Simulation summary

Within r²SCAN + SOC, Ba4Hf3TiO12 [Amm2] is found to have a valence-band spin splitting of 0.00 meV and a conduction-band spin splitting Δ_c of 18 meV.